Computed values

When a magnesium-on-indium substitution in cubic In2O3 (In position of site symmetry C2, defect charge +1) is calculated with r2SCAN meta-GGA, the off-center displacement of Mg is 0.22 Å.